Ba₄SrTe₅ (R-3m, no. 166), +3.6% uniaxial strain along [0001], other dimensions held | DFT-PBEsol | lowest zone-centre optic mode frequency (negative when imaginary) 32.86 cm⁻¹